{"formula": "wurtzite GaN", "sg": "P63mc", "case": "B on Ga's site next to Be on Ga's site, charge 0, spin 1/2, about Cs symmetry, nucleus: Ga with 4 N at 1.95 Å, 4.5 Å from the atom with the most spin, mean of 2 alike", "xc": "r2SCAN on HSE06 geometries", "C_Q(⁶⁹Ga) [MHz]": 1.91, "Voronoi spin population of the atom [electrons]": 0.000}
{"formula": "monoclinic Ga2O3", "case": "Hf–vacancy defect pair (Hf_Ga–V_Ga), charge 0, spin 1, on the Ga site with 4 O at a mean 1.84 Å and the Ga site with 4 O at a mean 1.84 Å, about C2h symmetry, nucleus: Ga with 6 O at 1.92 to 2.08 Å, 1.98 Å from the atom with the most spin, mean of 4 alike", "xc": "hybrid DFT (HSE06)", "C_Q(⁶⁹Ga) [MHz]": 12.6, "asymmetry parameter η": 0.19, "Voronoi spin population of the atom [electrons]": -0.007, "l = 0 projected spin population in the atom's PAW sphere [electrons]": -0.005, "p contribution to the site's PAW-sphere spin magnetisation [electrons]": -0.007, "d contribution to the site's PAW-sphere spin magnetisation [electrons]": 0.001}